{"formula": "orthorhombic (Pca2_1) HfO2(111) ferroelectric capacitor with Ru(0001) electrodes at zero bias", "case": "6 cation planes thick, hcp Ru strained to fit the film, abrupt single-domain model, polarization counted from cubic fluorite, polarized from bottom to top, with one O vacancy just above cation plane 4 from the bottom (by its place in the cubic fluorite), on a site that is fourfold in the bulk, one per 45 Å², neutral cell, planes counted from the interface that the polarization points away from", "xc": "r²SCAN+rVV10", "remark": "not checked against measurements", "density of states at the Fermi level in cation plane 1 [per eV per cation]": 0.11, "density of states at the Fermi level in cation plane 2 [per eV per cation]": 0.0059, "density of states at the Fermi level in cation plane 3 [per eV per cation]": 0.018, "density of states at the Fermi level in cation plane 4 [per eV per cation]": 0.23, "density of states at the Fermi level in cation plane 5 [per eV per cation]": 0.097, "density of states at the Fermi level in cation plane 6 [per eV per cation]": 0.14}